Simulation summary

As3TeSe2 in P-3m1 | r2SCAN+rVV10 | net magnetic moment μ 0.0 μB per atom